Crystal & System & Theory & Remark & Incorporation energy (negative if favourable) [eV] \\
\hline
clean Si(001)-(2×1) under +1.5% biaxial strain & reaction Te (adatom) + Si (top layer) → Te (top layer) + Si (adatom) (incorporation of an adatom), 2.44 nm² cell & RPBE//r2SCAN+rVV10 & not checked against measurements; includes a change in the dimers' buckling and spins & 0.64 \\
bare GaN(10-10) & reaction Al (adatom) + Ga (top layer) → Al (top layer) + Ga (adatom) (incorporation of an adatom), 1.32 nm² cell & RPBE//r2SCAN+rVV10 & not checked against measurements & -1.74 \\
clean As-terminated Si(001)-(2×1) & reaction Si (adatom) + As (top layer) → Si (top layer) + As (adatom) (incorporation of an adatom), 2.36 nm² cell & HSE06-D3(BJ)//r2SCAN+rVV10 & not checked against measurements & 0.09 \\
clean Sb-terminated Si(001)-(2×1) & reaction C (adatom) + Sb (top layer) → C (top layer) + Sb (adatom) (incorporation of an adatom), 2.36 nm² cell & rev-vdW-DF2//r2SCAN+rVV10 & not checked against measurements; a structure isn't fully relaxed; includes a rearrangement of the surface; its electronic state is in doubt & -2.00 \\
clean Si(001)-2×1, with its top layer of Ge & reaction N (adatom) + Ge (top layer) → N (top layer) + Ge (adatom) (incorporation of an adatom), 2.36 nm² cell & RPBE//r2SCAN+rVV10 & not checked against measurements & -0.97 \\
bare GaAs(110) & reaction Al (adatom) + Ga (top layer) → Al (top layer) + Ga (adatom) (incorporation of an adatom), 1.35 nm² cell & HSE06-D3(BJ)//r2SCAN+rVV10 & not checked against measurements; includes a rearrangement of the surface & -0.67 \\
bare InN(10-10) & reaction Mg (adatom) + In (top layer) → Mg (top layer) + In (adatom) (incorporation of an adatom), 1.61 nm² cell & HSE06-D3(BJ)//r2SCAN+rVV10 & not checked against measurements & -1.38 \\
clean Si(001)-(2×1) under −1.5% biaxial strain & reaction Bi (adatom) + Si (top layer) → Bi (top layer) + Si (adatom) (incorporation of an adatom), 2.29 nm² cell & HSE06-D3(BJ)//r2SCAN+rVV10 & not checked against measurements & -0.22 \\
clean Si(001)-2×1, with its top layer of Sb & reaction Ga (adatom) + Sb (top layer) → Ga (top layer) + Sb (adatom) (incorporation of an adatom), 2.36 nm² cell & HSE06-D3(BJ)//r2SCAN+rVV10 & not checked against measurements & 0.16 \\
clean Si(001)-2×1, strained by −3.0% in its plane & reaction Sb (adatom) + Si (top layer) → Sb (top layer) + Si (adatom) (incorporation of an adatom), 2.22 nm² cell & HSE06-D3(BJ)//r2SCAN+rVV10 & not checked against measurements & -0.33 \\
clean Si(001)-(2×1) under +1.5% biaxial strain & reaction Ga (adatom) + Si (top layer) → Ga (top layer) + Si (adatom) (incorporation of an adatom), 2.44 nm² cell & RPBE//r2SCAN+rVV10 & not checked against measurements & 0.24 \\
bare GaN(11-20) & reaction Mg (adatom) + Ga (top layer) → Mg (top layer) + Ga (adatom) (incorporation of an adatom), 1.14 nm² cell & r2SCAN+rVV10 & not checked against measurements & -0.78 \\
clean Si(001)-2×1, with its top layer of Ge & reaction Pb (adatom) + Ge (top layer) → Pb (top layer) + Ge (adatom) (incorporation of an adatom), 2.36 nm² cell & rev-vdW-DF2//r2SCAN+rVV10 & not checked against measurements & 0.33 \\
clean Sb-terminated Si(001)-(2×1) & reaction S (adatom) + Sb (top layer) → S (top layer) + Sb (adatom) (incorporation of an adatom), 2.36 nm² cell & HSE06-D3(BJ)//r2SCAN+rVV10 & not checked against measurements & 0.25 \\
clean Ge-terminated Si(001)-(2×1) & reaction C (adatom) + Ge (top layer) → C (top layer) + Ge (adatom) (incorporation of an adatom), 2.36 nm² cell & r2SCAN+rVV10 & not checked against measurements; includes a rearrangement of the surface & -1.55 \\
clean InN(11-20) & reaction Be (adatom) + In (top layer) → Be (top layer) + In (adatom) (incorporation of an adatom), 1.40 nm² cell & HSE06-D3(BJ)//r2SCAN+rVV10 & not checked against measurements & -2.34 \\